Relaxed structures from a DFT study of the gas-phase oxidative addition Ir(EtCp)(CO) + HCl → IrH(EtCp)Cl(CO)

They can include metastable forms and fragments. Learned potentials proposed many of the starting structures.

A free molecule (8 C, 1 Cl, 10 H, 1 Ir and 1 O atoms, singlet), relaxed in ωB97X-D3(BJ):
21
pbc="F F F"
Ir 0.908 -0.249 -1.195
C 0.035 0.654 2.591
H 1.048 0.323 2.315
H 0.129 1.396 3.397
H -0.522 -0.207 2.995
C -0.668 1.266 1.384
H -1.681 1.609 1.657
H -0.114 2.153 1.04
C -0.811 0.334 0.215
C -0.701 -1.077 0.227
H -0.508 -1.699 1.099
C -0.855 -1.547 -1.131
H -0.843 -2.588 -1.452
C -1.127 -0.42 -1.969
H -1.336 -0.449 -3.037
C -1.058 0.754 -1.146
H -1.217 1.782 -1.468
C 2.319 -1.466 -1.316
O 3.175 -2.218 -1.399
Cl 2.348 1.346 -0.25
H 1.48 0.303 -2.555

The reactants' complex (8 C, 1 Cl, 10 H, 1 Ir and 1 O atoms, triplet), relaxed in ωB97X-D3(BJ):
21
pbc="F F F"
Ir -1.279 -0.886 -0.144
C 0.697 2.217 0.719
H 1.017 1.923 1.732
H -0.403 2.211 0.693
H 1.038 3.249 0.55
C 1.267 1.284 -0.347
H 0.968 1.633 -1.347
H 2.371 1.313 -0.323
C 0.846 -0.153 -0.202
C 0.616 -1.075 -1.286
H 0.705 -0.834 -2.345
C 0.31 -2.358 -0.733
H 0.092 -3.266 -1.294
C 0.314 -2.234 0.691
H 0.111 -3.032 1.403
C 0.652 -0.878 1.016
H 0.744 -0.47 2.021
C -2.742 -0.732 1.015
O -3.592 -0.645 1.782
Cl -1.931 1.899 -2.193
H -1.801 0.834 -1.41
